Computed values

GGA-PBE gives beta-lithium arsenate (biaxially strained by +1% in the (001) plane) a longest distance from Li to its first shell of neighbours of 2.048 Å and a strain normal to the (001) plane of -0.582 %.
GGA-PBEsol gives Li$_2$FeO$_3$ (space group C2/m) (biaxially strained by +1% in the (001) plane) a longest distance from Li to its first shell of neighbours of 2.159 Å and a strain normal to the (001) plane of -0.486 %.
GGA-PBE predicts that ordered Na$_{0.5}$Li$_{0.5}$C (space group C2/c) (biaxially strained by -1.5% in the (001) plane) has a longest distance from Li to its first shell of neighbours of 2.410 Å and a strain normal to the (001) plane of 1.445 %.
GGA-PBEsol predicts that KLi$_4$NbO$_5$ (space group P$\bar{1}$) (biaxially strained by -1.5% in the (001) plane) has a longest distance from Li to its first shell of neighbours of 2.146 Å and a strain normal to the (001) plane of 1.079 %.
GGA-PBEsol predicts that Ag$_3$LiS$_2$ (space group Ibam) (ε_[100] = -0.75%, uniaxial) has a longest distance from Li to its first shell of neighbours of 2.419 Å.
GGA-PBE predicts that ordered LiGa$_{0.5}$Al$_{0.5}$O$_2$ (space group C222$_1$) (biaxially strained by -2% in the (001) plane) has a longest distance from Li to its first shell of neighbours of 2.041 Å and a strain normal to the (001) plane of 1.751 %.
GGA-PBEsol predicts that lithium niobate (LiNbO$_3$) (space group P2$_1$/c) (ε_[100] = -2.25%, uniaxial) has a longest distance from Li to its first shell of neighbours of 2.230 Å and a mean transverse strain of 0.522 %.